Computed values

- gaseous Rh(OMe), name: methoxorhodium: ωB97M-V//ωB97X-D3(BJ) (remark: a ground state's spin is unsure; spin-contaminated) Rh 5s share of the extra electron's orbital in the relaxed anion 78 %, Rh 4d share of the extra electron's orbital in the relaxed anion 14 %, share of the extra electron's orbital in the relaxed anion that lies outside the free atoms' occupied shells 7 %, root-mean-square radius of the extra electron's orbital in the relaxed anion 2.3 Å
- gaseous Rh(NO), name: nitrosylrhodium: ωB97M-V//ωB97X-D3(BJ) Rh 5s share of the extra electron's orbital in the relaxed anion 65 %, N 2p share of the extra electron's orbital in the relaxed anion 6 %, Rh 4d share of the extra electron's orbital in the relaxed anion 4 %, share of the extra electron's orbital in the relaxed anion that lies outside the free atoms' occupied shells 17 %, root-mean-square radius of the extra electron's orbital in the relaxed anion 2.4 Å